Simulation summary

Zn3Al9S16 in R3m
functional: r2SCAN meta-GGA
width of the hyperbolic region: 0.00 eV
absorptive part ε$_2$ of the interband dielectric function averaged from 800 to 2500 nm: 1.6